## parallel heterobilayer of PtSe2 on HfSe2 with AbC BcA stacking, sites lettered from the bottom, anions in capitals, strained to a common lattice
rev-vdW-DF2 results
remark: not checked against measurements
electrostatic potential step (vacuum above minus below): -35.1 mV
interlayer shear mode of rigid layers: 10.6 cm-1
interlayer breathing mode of rigid layers: 26.0 cm-1

## amorphous Al2O3 with 7.2 OH per nm², HfCl4 adsorbed on a full inhibitor layer of (dimethylamino)trimethylsilane (bound by SiMe3(NMe2) + H* → SiC3H9* + C2H7N; 2.7 per nm²), 1.11 nm² cell
transition-state theory on ωB97M-V//r2SCAN+rVV10 results
remark: not checked against measurements; one patch of a glass that a learned potential made; the slab has a lower form; with estimated vibrations
Arrhenius activation energy of molecular desorption (250 °C): 1.07 eV
log10 of the rate constant of molecular desorption in s⁻¹ (150 °C): 5.8
log10 of the rate constant of molecular desorption in s⁻¹ (250 °C): 8.2
log10 of the rate constant of molecular desorption in s⁻¹ (350 °C): 9.9

## clean Ru(0001) surface, C atom (bonded to 2 H, N and C; C-N 1.45 Å, C-C 1.53 Å) of intact adsorbed Hf(NEtMe)4, coverage 0.63 per nm²
r2SCAN on r2SCAN+rVV10 geometries results
Bader charge of C (ground state): 0.45 e

## interstitial O2 in low-density a-InGaZnO4 (5.24 g/cm³), at a site beside a void where it rests at charge 0 as a triplet O2 molecule, with O bonded to no metal, and O bonded to no metal
HISS results
remark: a learned potential made the glass; not checked against measurements, and a related check on crystals missed; one site in one model
effective correlation energy U: 0.07 eV

## aluminum antimonide (F-43m, no. 216), Sb-site Si at the (111) ISF, charge -1
r2SCAN (VASP) results
remark: not checked against measurements; uncertain by about 0.005 eV from the potential step across the fault
segregation energy (on the site nearest the fault plane, negative if bound, from the side of the polar fault on which the guest's energy is lower): 0.040 eV
segregation energy (on the lowest site near the fault, negative if bound, from the side of the polar fault on which the guest's energy is lower): 0.012 eV

## Ca/Ge co-doped rocksalt AlN with 12.5% Ca and 12.5% Ge on the cation sites, stress-free, one quasi-random Al36Ca6Ge6N48 cell
r2SCAN+rVV10 results
effective coordination number of N: 5.5
mean bond length of N: 2.058 Å

## zinc oxide, C_O center, neutral, 2 unpaired electrons, 1e20 defects/cm³
r2SCAN + T-matrix and Boltzmann transport results
remark: this method missed its lab check; leaves out scattering by the defect's spin or reorientation; the change in the bonds probably reaches beyond the atoms calculated
mean phonon-defect scattering rate (1.5 THz): 7.8 ns⁻¹
mean phonon-defect scattering rate (2 THz): 22 ns⁻¹
mean phonon-defect scattering rate (3 THz): 25 ns⁻¹
mean phonon-defect scattering rate (4 THz): 18 ns⁻¹

## Cl-covered Si(111), reaction SiH4(g) + Cl* → H* + SiH3Cl(g) (exchange with a surface group; the two bonds swap partners) at a surface Si atom, 1.15 nm² cell
transition-state theory on rev-vdW-DF2//r2SCAN+rVV10 results
remark: not checked against measurements
log10 of the rate of crossing the barrier in s⁻¹ (from the gas at 1 Torr, per free site, 400 °C): -12.1
log10 of the rate of crossing the barrier in s⁻¹ (from the gas at 1 Torr, per free site, 600 °C): -8.7
log10 of the rate of crossing the barrier in s⁻¹ (from the gas at 1 Torr, per free site, 800 °C): -6.6
log10 of the rate of crossing the barrier in s⁻¹ (from the gas at 1 Torr, per free site, 1000 °C): -5.1

## bixbyite indium oxide, V_In–Zr_In, charge -2, on the In site with 6 O at 2.18 Å and the In site with 6 O at 2.13 to 2.23 Å, atom: O with 1 Zr at 2.06 Å and 2 In at 2.07 to 2.11 Å, 2.1 Å from the defect
PBEsol ΔSCF on r2SCAN geometries results
remark: such values missed their lab check
core-level O 1s binding-energy shift (relative to the perfect crystal): -1.01 eV

## the reaction CO* → C* + O* on Mo(110) precovered with 8.9 C per nm², 1.12 nm² cell
rev-vdW-DF2 results
remark: this method missed its lab check on clean surfaces' barriers; the surface itself rearranges; the layer rearranges into a higher form than its reference, and a lower one may exist; the layer has a lower arrangement that the search missed; may include a further rebuilding of the surface
activation barrier from the adsorbed reactant: 0.75 eV
reverse activation barrier from the separately adsorbed products: 2.40 eV

## gaseous Si(SiMe3)F3, name: trifluoro(trimethylsilyl)silane
ωB97M-V//ωB97X-D3(BJ) results
remark: not checked against measurements; the ion is at best metastable
anion vertical detachment energy: 0.96 eV

## bare Pt(111), reaction Ru(tmm)(CO)3 → C7H5O3Ru* + H* (by C-H scission; Ru(tmm)(CO)3 = tricarbonyl(trimethylenemethane)ruthenium) at a full inhibitor layer of ethanol (bound by EtOH → C2H5O* + ½ H2; 4.2 per nm²), less one molecule per cell,, 1.67 nm² cell
optB88-vdW//r2SCAN+rVV10 results
remark: not checked against measurements
transition-state energy (relative to the separated reactants): 0.62 eV
activation barrier (from the adsorbed state): 1.41 eV
shift of the transition-state energy by the inhibitor (inhibited less uninhibited surface, each at its best site): 2.83 eV
reaction energy (from the separated reactants to the adsorbed products): 0.18 eV

## free-standing wurtzite (P6_3mc) AlN(0001) slab with 6 cation layers, 2×2 cell, with 2 × (OH⁻ added on the positive face and H⁺ added on the negative face) per 33 Å² cell
r2SCAN on r2SCAN+rVV10 geometries results
remark: not checked against measurements; unsure, as the film's gap is nearly or fully closed in r2SCAN+rVV10; includes the effect of the field from its faces' net charge
excess energy per surface area (mean of both faces, relative to the crystal and free H2O at 0 K): 0.922 J/m²
energy relative to the bulk wurtzite (P63mc) phase and free H2O at 0 K: 159.8 meV per cation
energy change from the bare film (per pair of charges put on the faces, taking up H2O, negative if favorable): -6.051 eV

## MoF5* → MoF4* + F* on the Si-terminated (10-11) surface of hexagonal MoSi2
harmonic transition-state theory on RPBE//rev-vdW-DF2 results
remark: the surface itself rearranges; it probably has a faster way to split; further bonds break past the saddle
log10 of the forward rate constant in s⁻¹ (200 °C): 11.8
log10 of the forward rate constant in s⁻¹ (300 °C): 12.0
log10 of the forward rate constant in s⁻¹ (400 °C): 12.1
log10 of the backward rate constant in s⁻¹ (300 °C, per site at unit coverages): 6.8
log10 of the reaction probability per collision from the gas (300 °C): -0.1

## a-InGaZnO (In:Ga:Zn = 1:3:6), O atom (bonded to 3 Ga and 1 Zn; to 3 Ga without the defect; 3.91 Å from the defect) at an O vacancy (charge +2; the missing O was bonded to 1 Ga and 3 Zn; nearest metals Ga at 2.1 Å, Zn at 2.4 Å, Zn at 2.4 Å, Zn at 2.6 Å and Zn at 2.9 Å)
LAK on r2SCAN geometries results
remark: such values missed their lab check; a learned potential made the glass; includes a lasting rearrangement of the glass
quadrupole coupling C_Q of ¹⁷O: 2.74 MHz

## reaction Ir(O)H2(g) → IrH2(g) + O(g)
ωB97M-V//ωB97X-D3(BJ) results
remark: not checked against measurements
bond dissociation energy at 0 K: 4.42 eV

## SiO2 on 4H-SiC(0001) and (000-1) (model 3), added C atom (bonded to 1 O at 1.36 Å, 1 C at 1.45 Å and 1 Si at 1.95 Å; 0.4 Å into the amorphous SiO2 from the interface at the C face (000-1) of 4H-SiC) at interstitial C (charge -1; spin moment 1 μB; 0.4 Å into the amorphous SiO2 from the interface at the C face (000-1) of 4H-SiC) in a stack
PBEsol ΔSCF on HSE06 geometries results
remark: atoms' shifts narrowly missed their lab check; one small model of the interface; the mean of any spin-split line; a lower structure may be missing; includes this model's interface dipole
core-level C 1s binding-energy shift (relative to the mean line inside the 4H-SiC without the defect): 1.40 eV

## bare Cu(100) surface, ordered monolayer of the thiol C18H38S (R-SH → RS* + ½ H2, R = octadecyl), 5.26 molecules per nm², 2 per cell
rev-vdW-DF2 results
remark: not checked against measurements
work function of the uncoated surface: 4.83 eV

## one F atom on free-standing graphene with a single C vacancy, where it lands
HSE06-D3(BJ) on r2SCAN+rVV10 geometries results
net spin moment: 1 μB

## gas-phase ion-pair formation e⁻ + WOF4(NHMe2) → WOF3(NHMe2)⁺ + F⁻ + e⁻
B2GP-PLYP-D3(BJ)//ωB97X-D3(BJ) results
remark: not checked against measurements
thermochemical threshold energy at 0 K: 8.72 eV

## NHN(ads) → N2(ads) + H(ads) on the Ni(111) surface
rev-vdW-DF2 results
N-H distance in the transition state (breaking bond): 1.32 Å
magnitude of the transition state's imaginary frequency (rigid slab): 1189 cm-1
net Bader charge on the adsorbate in the transition state: -0.57 e
zero-point correction to the forward barrier: -0.19 eV

## Cl2 adsorbate on the (101) surface of α-cristobalite SiO2 bearing 2.4 Me3SiO– and 2.4 OH groups per nm², coverage 0.61 per nm², reacted: split into CH3Cl (with CH3 from the surface, unbound) and Cl (on Si), 1 Cl-Cl bond opened
ωB97M-V//r2SCAN+rVV10 results
remark: not checked against measurements; one of several forms of this termination; other products may be lower
reactive adsorption energy from the gas (negative if exothermic): -2.66 eV

## amorphous InZnO_x (In/Zn = 1/1), Zn atom (with a share of the trapped electrons; neighbours O at 1.96, 2.07 and 2.09 Å; nearest metal In at 2.61 Å; 3.09 Å from the defect) at interstitial H (charge -1; as a hydroxyl; nearest metals In at 2.7 Å, In at 2.7 Å, In at 2.9 Å, In at 3.1 Å and Zn at 3.1 Å)
r2SCAN results
remark: such values missed their lab check; a learned potential made the glass; it may ionize in a larger cell; metals trap two of the electrons, and in HSE06 such forms are almost never as stable as charge +1; includes a lasting rearrangement of the glass
quadrupole coupling C_Q of ⁶⁷Zn: -15.6 MHz
field-gradient asymmetry η: 0.79

## gaseous As(NH2), name: amidoarsenic
r2SCAN-D4//ωB97X-D3(BJ) results
remark: the singlet is spin-contaminated, so the true gap may differ much; a ground state's spin is unsure
electronic energy of the singlet relative to the triplet: 0.13 eV

## CH3C(O)CHCC_ads → CH2C(O)CHCC_ads + H_ads on silicon-terminated CoSi2(111)
rev-vdW-DF2 results
C-H distance in the transition state (breaking bond): 1.56 Å
magnitude of the transition state's imaginary frequency (rigid slab): 1156 cm-1
net Bader charge on the adsorbate in the transition state: -3.03 e
zero-point correction to the forward barrier: -0.19 eV

## surface dissociation step SiClF3* + * → SiClF2* + F* on Ni/Si-terminated NiSi(111)
rev-vdW-DF2 results
remark: this method missed its lab check; the saddle is mainly another motion than the bond's breaking
activation barrier from the adsorbed reactant: 0.67 eV
energy of the transition state relative to the gas-phase reactant: 0.38 eV

## a-InGaZnO (In:Ga:Zn = 2:1:1), In atom (bonded to 5 O; 2.59 Å from the defect) at interstitial H (charge +1; as a hydroxyl; nearest metals Zn at 2.6 Å, In at 2.6 Å, In at 2.6 Å, Zn at 3.0 Å and Ga at 3.0 Å)
HSE06 on r2SCAN geometries results
remark: such values missed their lab check, which had only other elements; a learned potential made the glass; the sign means little, as η is near 1
quadrupole coupling C_Q of ¹¹⁵In: -138 MHz

## gaseous tetraethylgermane (GeEt4), C atom (bonded to 2 H, C and Ge; one of 4 alike), isolated molecule
r2SCAN on r2SCAN+rVV10 geometries results
Bader charge of C (ground state): -0.35 e
Bader charge of C (with the core hole, counting its charge): -1.17 e

## bare β-Si3N4(0001), C atom (in C2H5S; bonded to 2 H, C and S) of reacted EtSH (split into C2H5S (on N and Si) and H (on Si)), coverage 0.67 per nm²
PBEsol ΔSCF on r2SCAN+rVV10 geometries results
remark: not checked against measurements; the surface is metastable, as it has a lower form; other products may be lower
core-level C 1s binding-energy shift (relative to C bonded to 2 H, C and S in gaseous EtSH): -0.66 eV

## tellurantimony (antimony telluride), Zn_Sb center
DD-RSH-CAM results
remark: this method missed its lab check
highest stable charge: 0.00 e
lowest stable charge: -1 e

## amorphous GaZnO_x (Ga/Zn = 1/1), Ga atom (neighbours O at 1.83, 1.85, 1.85 and 1.86 Å; nearest metal Zn at 3.05 Å; 4.88 Å from the defect) at an O vacancy (charge +1; the missing O was bonded to 3 Ga; nearest metals Ga at 1.8 Å, Ga at 2.0 Å, Ga at 2.1 Å, Zn at 3.3 Å and Zn at 3.6 Å)
HSE06 on r2SCAN geometries results
remark: not checked against measurements; a learned potential made the glass; this method's Ga and In couplings were 30 to 70% too small in two measured radicals; the isotropic part lacks core polarization; this form is never the stable one in HSE06
isotropic ⁶⁹Ga hyperfine coupling: 48.8 MHz
principal ⁶⁹Ga hyperfine value (smallest in size): 45.5 MHz
principal ⁶⁹Ga hyperfine value (middle in size): 46.1 MHz
principal ⁶⁹Ga hyperfine value (largest in size): 54.6 MHz

## gas-phase dissociative ionization e⁻ + AlCl3(NCMe) → AlCl2(NCMe) + Cl⁺ + 2 e⁻, NCMe: acetonitrile
B2GP-PLYP-D3(BJ)//ωB97X-D3(BJ) results
remark: not checked against measurements
thermochemical threshold energy at 0 K: 18.18 eV